Simulation summary

Hf2RuAl3 (R-3m), neutral C interstitial, 24-atom cell, from the pure elements by r²SCAN => formation energy E<sub>f</sub> 1.25 eV
cubic PdPtZrMg (F-43m, No. 216), neutral antisite Pt on the Zr sublattice, supercell size: 32 atoms, reference: pure elements by OFR2 (remark: doubtful: it includes the strain energy of another functional's geometry) => formation energy E<sub>f</sub> 1.46 eV
monoclinic W<sub>2</sub>SrO<sub>6</sub> (C2/m, No. 12), neutral W vacancy, supercell size: 27 atoms, reference: pure elements by r²SCAN+rVV10 (remark: doubtful: it includes the strain energy of another functional's geometry) => formation energy E<sub>f</sub> 0.58 eV
hexagonal Al<sub>5</sub>InBa<sub>5</sub> (P-6m2, No. 187), neutral C interstitial, supercell size: 33 atoms, reference: pure elements by HSE (remark: doubtful: it includes the strain energy of another functional's geometry) => formation energy E<sub>f</sub> 1.68 eV
rhombohedral Cu<sub>9</sub>Zr<sub>2</sub>Y (R-3m, No. 166), neutral Cu vacancy (site 2 of 3), supercell size: 36 atoms, reference: pure elements by SevenNet-0 (machine-learned potential) => formation energy E<sub>f</sub> 0.62 eV
triclinic WTa<sub>6</sub>C<sub>7</sub> (P-1, No. 2), neutral H interstitial, supercell size: 42 atoms, reference: pure elements by HSE (remark: doubtful: it includes the strain energy of another functional's geometry) => formation energy E<sub>f</sub> 1.92 eV
monoclinic Sn<sub>3</sub>Ge<sub>5</sub>Se<sub>3</sub>Te<sub>5</sub> (Pm, No. 6), neutral Te vacancy (site 5 of 5), supercell size: 32 atoms, reference: pure elements by r²SCAN (remark: doubtful: it includes the strain energy of another functional's geometry) => formation energy E<sub>f</sub> 0.98 eV
orthorhombic PtIr<sub>3</sub>Mo<sub>2</sub>W<sub>2</sub> (Pmm2, No. 25), neutral Ir vacancy (site 3 of 3), supercell size: 32 atoms, reference: pure elements by r²SCAN => formation energy E<sub>f</sub> 3.65 eV
monoclinic AuPd<sub>8</sub>Sr<sub>3</sub> (C2/m, No. 12), neutral Pd vacancy (6-fold site), supercell size: 36 atoms, reference: pure elements by SevenNet-l3i5 (machine-learned potential) => formation energy E<sub>f</sub> 0.77 eV
Ni<sub>3</sub>Mg<sub>2</sub>Si Laves phase, neutral antisite Si on the Ni sublattice, supercell size: 24 atoms, reference: pure elements by LDA => formation energy E<sub>f</sub> 0.63 eV
trigonal Sn<sub>2</sub>In<sub>7</sub> (P-31m, No. 162), neutral In interstitial, 27-atom supercell, In-rich conditions by GGA-PBEsol => formation energy E<sub>f</sub> 1.33 eV
orthorhombic CuAu<sub>2</sub>Pd<sub>5</sub> (Pbam, No. 55), neutral Pd vacancy (site 3 of 3), supercell size: 32 atoms, reference: pure elements by HSE (remark: doubtful: it includes the strain energy of another functional's geometry) => formation energy E<sub>f</sub> 1.28 eV
rhombohedral Hf<sub>3</sub>Ti<sub>2</sub>C<sub>3</sub>N<sub>2</sub> (R3m, No. 160), neutral H interstitial, supercell size: 40 atoms, reference: pure elements by GGA-PBEsol => formation energy E<sub>f</sub> 1.17 eV
orthorhombic ZnO (zinc monoxide) (Pbca, No. 61), neutral O vacancy, 32-atom supercell, Zn-rich conditions by PET-OMat-S (machine-learned potential) => formation energy E<sub>f</sub> 0.90 eV
InScS<sub>3</sub>, neutral Sc vacancy in a sheet, supercell size: 20 atoms, reference: pure elements by r²SCAN (remark: doubtful: the cell, or its vacuum, may be too small for this result) => formation energy E<sub>f</sub> 7.85 eV
orthorhombic SnMnCuSe<sub>4</sub> (Imma, No. 74), neutral antisite Sn on the Mn sublattice, supercell size: 28 atoms, reference: pure elements by AM05 (remark: doubtful: it includes the strain energy of another functional's geometry) => formation energy E<sub>f</sub> 0.34 eV
tetragonal Al<sub>3</sub>NiCo<sub>2</sub> (P4/mmm, No. 123), neutral N interstitial, supercell size: 24 atoms, reference: pure elements by GGA-PBEsol => formation energy E<sub>f</sub> 1.41 eV
Na2PdH4 (I4/mmm), neutral Pd vacancy, 28-atom cell, from the pure elements by SevenNet-l3i5+D3(BJ) (machine-learned potential) => formation energy E<sub>f</sub> 1.82 eV
tetragonal BiAuPd<sub>14</sub> (P4/mmm, No. 123), neutral Pd vacancy (site 2 of 5), supercell size: 32 atoms, reference: pure elements by HSE (remark: doubtful: it includes the strain energy of another functional's geometry) => formation energy E<sub>f</sub> 1.45 eV
monoclinic ordered Ge<sub>1.5</sub>Si<sub>3.5</sub>C (Cm, No. 8), neutral Ge vacancy (next to 4 Si), supercell size: 36 atoms, reference: pure elements by PET-OMat-S (machine-learned potential) => formation energy E<sub>f</sub> 2.00 eV
monoclinic ordered ZnS<sub>0.5</sub>Te<sub>0.5</sub> (Cm, No. 8), neutral S vacancy (site 1 of 3), supercell size: 36 atoms, reference: pure elements by GGA-PBEsol (remark: doubtful: it relaxed to a cell whose proportions differ from the given one's by over 8%) => formation energy E<sub>f</sub> 3.44 eV
tetragonal GaInLi<sub>2</sub>Te<sub>4</sub> (I-4, No. 82), neutral antisite Li on the In sublattice, supercell size: 40 atoms, reference: pure elements by GGA-PBEsol (remark: doubtful) => formation energy E<sub>f</sub> 1.18 eV
Sc3Te4 (Cmmm), neutral Sc vacancy (site 2 of 2), 28-atom cell, Sc-rich by r²SCAN+SOC (remark: doubtful: it includes the strain energy of another functional's geometry) => formation energy E<sub>f</sub> 1.58 eV
tetragonal Cu<sub>4</sub>YP<sub>2</sub> (P4<sub>2</sub>/mnm, No. 136), neutral antisite P on the Cu sublattice, supercell size: 28 atoms, reference: pure elements by PET-OMAD-S (machine-learned potential) => formation energy E<sub>f</sub> 1.44 eV
hexagonal Pb<sub>3</sub>CdZr<sub>5</sub> (P6<sub>3</sub>/mcm, No. 193), neutral Cd vacancy, supercell size: 36 atoms, reference: pure elements by GGA-PBEsol => formation energy E<sub>f</sub> 0.87 eV
Pt7Sn (Fm-3m), neutral Pt-on-Sn antisite, 32-atom cell, Pt-rich by GGA-PBEsol (remark: doubtful) => formation energy E<sub>f</sub> 0.26 eV
trigonal Mo<sub>3</sub>TaTi<sub>2</sub> (P3m1, No. 156), neutral Mo vacancy (next to 3 Mo, 3 Ta and 2 Ti), supercell size: 36 atoms, reference: pure elements by HSE (remark: doubtful: it includes the strain energy of another functional's geometry) => formation energy E<sub>f</sub> 3.39 eV
monoclinic Ti<sub>3</sub>Nb<sub>2</sub>C<sub>5</sub> (C2/m, No. 12), neutral H interstitial, supercell size: 30 atoms, reference: pure elements by r²SCAN => formation energy E<sub>f</sub> 1.29 eV
rhombohedral Fe<sub>2</sub>LaCaO<sub>6</sub> (R32, No. 155), neutral Fe vacancy, supercell size: 40 atoms, reference: pure elements by BEEF-vdW (remark: doubtful: it includes the strain energy of another functional's geometry) => formation energy E<sub>f</sub> 2.95 eV
Cu2ZnGeS3Te (Cm), neutral Zn vacancy, 32-atom cell, from the pure elements by r²SCAN+SOC (remark: doubtful: it includes the strain energy of another functional's geometry) => formation energy E<sub>f</sub> 1.67 eV
TaW4Mo (P21/m), neutral W-on-Mo antisite, 24-atom cell, from the pure elements by MACE-MPA-0 (machine-learned potential) => formation energy E<sub>f</sub> 0.10 eV
ScPd5Sb (P4/mmm), neutral Pd vacancy (12-fold site), 28-atom cell, from the pure elements by PET-MAD-S 1.6 (machine-learned potential) => formation energy E<sub>f</sub> 1.91 eV